Crystal, System, Method, Remark, E_segr vs the solute in its ground-state site in bulk Rh (<0 = bound) [eV]
Ir diffusion within the Σ5 symmetric tilt grain boundary with (310) boundary plane and [001] tilt axis in fcc Rh, -, RPBE, the same calculation in r2SCAN missed its lab check, -0.04
diffusion of Cl along the coincidence interface between Rh(111) and Ti-terminated TiN(111), "coincidence-site match of 16:13 surface cells, θ = 13.9°, TiN strain -0.4%, -0.4%", r²SCAN, this method missed its lab check; an idealized interface, -0.98